Simulation summary

α-dysprosium(III) sulfide; r²SCAN; shear modulus 42 GPa; Young's modulus 108 GPa
defect chalcopyrite mercury thiogallate (space group #82); r²SCAN; electronic permittivity by r2SCAN 6.06
(110) MgBeP₄O₁₂ surface (space group #20); r²SCAN; surface energy 0.80 J/m²
AgInSnSe2S2 (space group Imma); DD-r2SCANH with spin-orbit coupling; calculated band gap 1.27 eV